Crystal	Symmetry	System	Theory	Remark	Result
ZnSrBa	F-43m, no. 216	-	HISS	-	electronic DOS in a window of about ±0.2 eV centered on the Fermi energy 1.332 states/eV per atom; average band velocity magnitude at E_F 2.938 10⁵ m/s; elastic stiffness coefficient c11 24.65 GPa; elastic stiffness coefficient c12 9.00 GPa; elastic stiffness coefficient c44 -0.08 GPa
HfY2O3	I4/mmm, no. 139	fixed Y2HfN3 cell	HSE06	-	electronic DOS in a window of about ±0.2 eV centered on the Fermi energy 0.241 states/eV per atom
Pt2MoTa	Cmmm, no. 65	-	PBEsol	-	electronic DOS in a window of about ±0.2 eV centered on the Fermi energy 0.726 states/eV per atom; average band velocity magnitude at E_F 3.879 10⁵ m/s; Hill-averaged shear modulus G_H 144.7 GPa; Young's modulus (Voigt–Reuss–Hill average) 371.5 GPa; Drude plasma energy ħω_p averaged over directions 5.259 eV; bulk resistivity × MFP, directional mean 9.780 10⁻¹⁶ Ω m²
Zn2ZrAg	P4/mmm, no. 123	-	PBEsol	-	electronic DOS in a window of about ±0.2 eV centered on the Fermi energy 0.546 states/eV per atom; average band velocity magnitude at E_F 5.830 10⁵ m/s; Hill-averaged shear modulus G_H 37.27 GPa; Young's modulus (Voigt–Reuss–Hill average) 100.9 GPa; elastic stiffness coefficient c11 133.4 GPa; elastic stiffness coefficient c12 105.8 GPa
LiZrSi	P-6m2, no. 187	-	r2SCAN	-	electronic DOS in a window of about ±0.2 eV centered on the Fermi energy 0.592 states/eV per atom; average band velocity magnitude at E_F 2.852 10⁵ m/s; Drude plasma energy ħω_p averaged over directions 3.091 eV; ab-plane unscreened plasma frequency 2.521 eV; Drude ħω_p (c-axis component) 3.993 eV; bulk resistivity × MFP, directional mean 17.41 10⁻¹⁶ Ω m²
VTiGe	I4/mmm, no. 139	-	r2SCAN+rVV10	-	electronic DOS in a window of about ±0.2 eV centered on the Fermi energy 0.515 states/eV per atom
GeTe2	P-3m1	on the lattice of SiTe2	LDA	-	electronic DOS in a window of about ±0.2 eV centered on the Fermi energy 0.670 states/eV per atom; average band velocity magnitude at E_F 6.392 10⁵ m/s
Al4TiSc	F-43m, no. 216	-	LAK	-	electronic DOS in a window of about ±0.2 eV centered on the Fermi energy 0.432 states/eV per atom
VHfCS	P-6m2, no. 187	-	PBEsol	-	electronic DOS in a window of about ±0.2 eV centered on the Fermi energy 0.445 states/eV per atom; Hill-averaged shear modulus G_H 133.3 GPa; Young's modulus (Voigt–Reuss–Hill average) 326.9 GPa; elastic stiffness coefficient c11 352.1 GPa; elastic stiffness coefficient c12 102.0 GPa; elastic stiffness coefficient c13 130.2 GPa
Zn3Au2Ni	P4/mmm, no. 123	-	r2SCAN+rVV10	-	electronic DOS in a window of about ±0.2 eV centered on the Fermi energy 0.325 states/eV per atom
Ru3LuB2	P6/mmm, no. 191	-	HSE06	-	electronic DOS in a window of about ±0.2 eV centered on the Fermi energy 0.518 states/eV per atom
TiSnGe2Te2	P4mm, no. 99	under uniaxial strain of +2.4% in the [001] direction, other dimensions fixed	rev-vdW-DF2	-	electronic DOS in a window of about ±0.2 eV centered on the Fermi energy 0.488 states/eV per atom; ΔE vs. the undeformed cell 3.632 meV/atom; longitudinal stress in uniaxial tension (+) or compression (−) 2.038 GPa
VTaP2	Pmc21	-	N12	-	electronic DOS in a window of about ±0.2 eV centered on the Fermi energy 0.369 states/eV per atom
Co2MnMg	P4/mmm, no. 123	-2.25% biaxial strain parallel to (001), zero out-of-plane strain	HSE06	doubtful: it relaxed to a cell whose proportions differ from the given one's by over 8%	electronic DOS in a window of about ±0.2 eV centered on the Fermi energy 0.386 states/eV per atom; DOS spin polarization near E_F -26.57 %; maximum spin magnetic moment on a single atom 4.049 Bohr magnetons; ΔE vs. the undeformed cell 8.196 meV/atom; average of the two in-plane principal stresses (tension taken as positive) -4.011 GPa
LiNiH3	Pm-3m	-	LDA	-	electronic DOS in a window of about ±0.2 eV centered on the Fermi energy 0.133 states/eV per atom
AuMo	Pmmn, no. 59	-	HSE03	-	electronic DOS in a window of about ±0.2 eV centered on the Fermi energy 0.534 states/eV per atom; average band velocity magnitude at E_F 5.143 10⁵ m/s